DFT results

compound  space group  system  theory  remark  result
vacancy-compensated Ga-doped Pca2₁ Hf0.5Zr0.5O2, Ga on 12.5% of cation sites and vacancies on 3.12% of O sites  -  epitaxial constraint: polar phase (111), biaxial strain 0%, orientation of lowest energy for this phase, 1 SQS, Hf14Zr14Ga4O62  DFT-LDA  not checked against measurements  total energy relative to the ferroelectric orthorhombic (Pca2_1) film -1.9 meV per formula unit
H_i in the interfacial region of GeO2 on Ge(001)  -  1.9 Å into a-GeO2 from interface 2, 1 O neighbours at q = +1, 1 Ge neighbours at q = -1, EF = E_VBM(Ge), vs. H2 molecules  HISS  one site in one model; its rebonding leaves an atom further out short of a bond; not checked against measurements  ΔEf, charge state -1 1.60 eV
α-cristobalite SiO2(101) slab bearing 4.9 single silanols (≡Si-OH) per square nanometer of surface  -  loss peak (mostly the symmetric C-H stretch of CH3 bonded to O) in the infrared difference spectrum (after less before, reacting groups only, field normal to the surface, 20 cm-1 line width) of the step O-Hf(OMe)3* → O-HfH(OMe)2* + H2C=O (earlier: Hf(OMe)4 monomer binds at O-H and loses OMe as MeOH), cell area 1.6 nm²  r2SCAN+rVV10  such values missed their lab check in r2SCAN+rVV10; the product may have lower forms  ν̃_harm 2987 cm⁻¹
anatase TiO2  I41/amd  Mg_{Ti} defect, μ_tot(q = +2) = 2 μB, μ_tot(q = +1) = 1 μB  DD-r2SCAN  the same atoms are lower as another defect; the host itself traps this carrier about as well  ε(+2/+1) − Ev 0.79 eV; Ec − ε(+2/+1) 3.18 eV
cubic PtAl2  Fm-3m  vacancy-mediated migration of yttrium, on the Al sublattice, in a pair with one Al vacancy  r2SCAN meta-GGA  not checked against measurements; activation energies built on it missed their lab check  migration barrier in all three dimensions 1.12 eV; peak energy of the highest impurity–vacancy exchange step, measured from the most strongly bound impurity–vacancy pair 0.07 eV
the aqueous cleavage of the Hf-O bond of Hf(OH)3-OZr(OH)3 (a cluster model of doped or mixed HfO2) by water  -  3 further explicit waters, in pure water, hydrolysis  ωB97M-V/SMD//B3LYP-D4  this method missed its lab check; includes the metal's uptake of water; the metal may hold too few waters; forms with a further bridge, which can be much lower, were left out  transition-state electronic energy for Hf–O bond cleavage relative to separated reactants -97.7 kJ mol⁻¹; product complex (PC) electronic energy relative to infinitely separated reactants -113.1 kJ mol⁻¹
amorphous Ga-Zn-O with Ga:Zn = 2:1  -  Ga atom (bonded to 4 O; 3.51 Å from the defect) at an O vacancy with one H 2.8 Å away (charge -1; as H on metal; the missing O was bonded to 2 Ga and 1 Zn; the metals nearest to the vacant site are Ga at 1.5 Å, Ga at 1.5 Å, Zn at 2.6 Å, Ga at 3.5 Å and Zn at 3.5 Å)  HSE06 on r2SCAN geometries  such values missed their lab check; a learned potential made the glass; metals trap two of the electrons  NQCC C_Q for Ga-71 9.4 MHz
the gas-phase ligand exchange WO2Cl2 + GeH4 → WH(O)2Cl + GeH3Cl  -  -  PBE0-D3(BJ)//ωB97X-D3(BJ)  not checked against measurements  ΔH‡(298 K) relative to separated reactants on the singlet surface 110.5 kJ mol⁻¹